NiHf3Ge3 (10-1) surface in C2/m, ISPIN = 1 | r²SCAN | work function: 3.84 eV
tetragonal zircon VBiO4 | r2SCAN+rVV10 | density: 6.33 g/cm³ | energy above competing phases: 18 meV/atom | cohesive energy: 5.30 eV/atom [measured: density = 6.25 g/cm³ (dreyerite, X-ray)]
Sn2Zn3Pt2 in P63/mmc | r²SCAN | density: 10.76 g/cm³ | energy above competing phases: -29 meV/atom | cohesive energy: 3.63 eV/atom | states at Fermi level: 0.25 per eV per atom
V3Mn2O8 (111) surface in C2/m | r²SCAN | surface energy: 0.83 J/m2
Hg11SrCs12Sb12Se36 in Cm | HSEsol | magnetic moment: 0.00 μB/atom
ordered Mg0.25Zn0.75Se in I-42m, silver substituting for magnesium | the study of a defect (r2SCAN, against HSE06's band edges, with one trapped carrier's self-interaction removed) | defect's formation energy in mid-gap, under the growth that favours it: 0.24 eV
GaPdZr4 (001) surface in P4/mcc | r²SCAN | work function: 4.07 eV
PdPr2O4 in Cmce | HSE06 (remark: 4f levels left out) | theoretical least direct gap: 1.53 eV
ordered Hg0.25Cd0.75Te in P-43m | G0W0@r2SCAN | theoretical band gap by G0W0: 1.23 eV [measured: Hg0.25Cd0.75Te (alloy, F-43m): optical gap = 1.15 eV (film, electrodeposited as x = 0.72, annealed at 300 C with Hg loss, optical absorption)]
LiB6C in Amm2 | r²SCAN | volume: 7.4 Å³/atom
Zn2MgP2 in P-3m1 | G0W0@r2SCAN (with r2SCAN's spin-orbit coupling added) | theoretical least direct gap by G0W0 with spin-orbit coupling: 2.22 eV | theoretical excess of the least direct gap over the band gap by G0W0 with spin-orbit coupling: 0.84 eV
Sc3IrO6 in R-3 | r²SCAN | bulk modulus: 197 GPa